r²SCAN+rVV10 gives the AuSn (0001) [P6₃/mmc]/InAs (111)A [F4̄3m] interface an interface dipole of -0.94 eV.
r²SCAN+rVV10 gives PbI₂/PtO₂ bilayer an interface dipole of -0.131 eV.
r²SCAN+rVV10 gives the TbTe (100) [Fm3̄m]/SiO₂ (001) [P4₁2₁2] interface an interface dipole of -1.36 eV.
r²SCAN+rVV10 gives the TbTe (100) [Fm3̄m]/Ag₂O (100) [Pn3̄m] interface an interface dipole of -1.77 eV.